Computed values

compound; symmetry; case; theory; remark; result; experiment
hexagonal TiZr5N6; P-6m2; -; SCAN; -; density of states within about 0.4 eV of the Fermi level 0.283 states/eV per atom; -
Sc3NiSi3; C2/m; -4.5% biaxial strain in the (001) plane, other dimensions held; PBEsol; -; "density of states within about 0.4 eV of the Fermi level 0.557 states/eV per atom; energy relative to the unstrained cell 68.60 meV/atom; mean in-plane stress, positive in tension -16.48 GPa"; -
Nb4S3Se5; P3m1; -; r2SCAN; doubtful: the average over energy may be far from the value at the Fermi level itself, and can even change the other way; density of states within about 0.4 eV of the Fermi level 0.679 states/eV per atom; -
trigonal MgCd3Cu2O6; P3m1; -; PBEsol; -; density of states within about 0.4 eV of the Fermi level 0.306 states/eV per atom; -
monoclinic HfZrTa2Se8; P2/m; -; PBE+D3(BJ); -; density of states within about 0.4 eV of the Fermi level 0.366 states/eV per atom; -
trigonal TiTaNbC3; P-3m1; P-3m1 order with 33% unlike pairs; PBE; -; density of states within about 0.4 eV of the Fermi level 0.314 states/eV per atom; -
trigonal Mo3TaS6Se2; P3m1; -4.5% biaxial strain in the (0001) plane; LDA; -; density of states within about 0.4 eV of the Fermi level 0.204 states/eV per atom; -
orthorhombic ZrNb3O8; Cmmm; -; LDA; -; "density of states within about 0.4 eV of the Fermi level 0.521 states/eV per atom; shear modulus (Hill average) 74.13 GPa; Young's modulus (Hill average) 202.7 GPa; Poisson's ratio (Hill average) 0.367; longitudinal speed of sound in a polycrystal 7.746 km/s; transverse speed of sound in a polycrystal 3.551 km/s"; -
monoclinic Mo3ReS5Se3; Pm; +1.5% biaxial strain in the (001) plane; optB86b-vdW; -; density of states within about 0.4 eV of the Fermi level 0.291 states/eV per atom; -
tetragonal YCu4Al8; I4/mmm; -; r2SCAN; -; density of states within about 0.4 eV of the Fermi level 0.240 states/eV per atom; -
orthorhombic NiCo3Si8; Cmmm; +1.6% biaxial strain in the (010) plane; PBE; -; "density of states within about 0.4 eV of the Fermi level 0.278 states/eV per atom; energy relative to the unstrained cell 4.125 meV/atom; mean in-plane stress, positive in tension 3.228 GPa"; -
CrGa4; Im-3m; -; PBEsol; -; density of states within about 0.4 eV of the Fermi level 0.135 states/eV per atom; -
trigonal HgS; P3_121; -; BLYP; doubtful; density of states within about 0.4 eV of the Fermi level 0.294 states/eV per atom; -
hexagonal TiZn2; P6_3/mmc; -1% uniaxial strain along [11-20]; PBE; -; "density of states within about 0.4 eV of the Fermi level 0.670 states/eV per atom; spin polarisation near the Fermi level -11.89 %; largest spin moment on one atom 0.894 μB; energy relative to the unstrained cell 0.910 meV/atom; uniaxial stress, positive in tension -1.759 GPa"; -
hexagonal Pd8In3Bi; P-6m2; -; LAK; -; density of states within about 0.4 eV of the Fermi level 0.448 states/eV per atom; -
MnAu; Pm-3m; +1% uniaxial strain along [001], other dimensions held; r2SCAN; -; "density of states within about 0.4 eV of the Fermi level 0.375 states/eV per atom; largest spin moment on one atom 4.176 μB"; unstrained MnAu (body-centred tetragonal, c/a < 1, P4/mmm): ordered moment 4.2 μB (for Mn)